Computed values

crystal, space group, system, theory, result
In₂GeCl₆, No. 164, -, DD-RSH-CAM, computed band gap 2.64 eV
Pt4Cu3Al, I4/mmm, -, DFT (PBEsol), formation energy -0.44 eV/atom
Ga₆AlAs₆Sb, No. 160, (112̄0) in-plane biaxial strain of +3%, DFT (PBEsol), computed band gap 0.00 eV
BaLaPSe, No. 160, -, DD-RSH-CAM, computed smallest direct gap 1.786 eV